Simulation summary

Ba2CaGe4O12Pb (#139) | DFT (PBEsol) | BaCaGe2O6–BaPbGe2O6 mixing energy (P4/mmm endmembers as reference) 2.502 meV atom⁻¹
Cd4Se4TeZn (#8), neutral vacant selenium site (Va_Se) (site 3 of 4), 30-atom host supercell | DFT (PBE) | average outward movement of the atoms coordinating the defect site -0.301 Å | largest host-atom relaxation distance 0.670 Å
InGaO3 (R-3), (0001) surface, 18.6 Å film | PBE+D3 | EA 4.09 eV
Ag2Sn2Sr (#139), (100) face, d_slab = 4.6 Å | DFT (LDA) | specific surface energy 0.85 J m⁻²